Crystal	Symmetry	System	Method	Remark	Result
Mg2TiGeO6	R3	substitutional Cu impurity at the Mg site (site 1 of 2), site fraction 1/8	PBE	doubtful	net spin magnetic moment per cell 0.999 Bohr magnetons; highest spin moment of any atom 0.609 Bohr magnetons
B3P2As	I-4m2	neutral B vacancy (next to 4 P), 30-site supercell	LDA	doubtful: the moment doesn't fit the electron count, so bands are partly filled on this k-mesh	net spin magnetic moment per cell 0.693 Bohr magnetons; highest spin moment of any atom 0.111 Bohr magnetons
YSc4Al2N7	Cm	neutral Sc vacancy (site 4 of 4), 42-atom cell	PBEsol	doubtful	net spin magnetic moment per cell 0.995 Bohr magnetons
InAlN2	Cm	substitutional Zn impurity at the Al site (site 1 of 3), site fraction 1/9	r2SCAN	-	net spin magnetic moment per cell 1 Bohr magnetons; highest spin moment of any atom 0.199 Bohr magnetons
HfZrS3Se	P3m1	substitutional P impurity at the Se site, site fraction 1/4	HSEsol	doubtful	net spin magnetic moment per cell 0.000 Bohr magnetons; highest spin moment of any atom 0.000 Bohr magnetons
luzonite-type InGa3As4	-	neutral In vacancy, 32-site supercell	r2SCAN	doubtful: the moment doesn't fit the electron count, so bands are partly filled on this k-mesh	net spin magnetic moment per cell 1.889 Bohr magnetons; highest spin moment of any atom 0.167 Bohr magnetons
NbSe2Br2	-	Hf substituting for Nb in a sheet, 1 in 6	PBEsol	-	net spin magnetic moment per cell 1 Bohr magnetons; highest spin moment of any atom 0.484 Bohr magnetons
SiO2	P1	substitutional Bi impurity at the Si site (site 3 of 4), 25% Bi substitution	rSCAN	-	net spin magnetic moment per cell 1 Bohr magnetons; highest spin moment of any atom 0.200 Bohr magnetons
CdTe	-	neutral Cd vacancy, 32-site supercell	LDA	doubtful: the moment doesn't fit the electron count, so bands are partly filled on this k-mesh	net spin magnetic moment per cell 0.508 Bohr magnetons; highest spin moment of any atom 0.028 Bohr magnetons
Mg2Cd4S5Se	P3m1	substitutional In impurity at the Mg site (next to 1 S and 3 Se), site fraction 1/6	LDA	doubtful: the moment doesn't fit the electron count, so bands are partly filled on this k-mesh	net spin magnetic moment per cell 0.777 Bohr magnetons; highest spin moment of any atom 0.204 Bohr magnetons
CrReO4	P-43m	N substituting for O, 12.5% N	optB88-vdW	-	net spin magnetic moment per cell 9 Bohr magnetons; highest spin moment of any atom 3.810 Bohr magnetons
KLaC4	C2	neutral C vacancy (5-fold site), 24-site supercell	PBE	-	net spin magnetic moment per cell 2 Bohr magnetons; highest spin moment of any atom 1.523 Bohr magnetons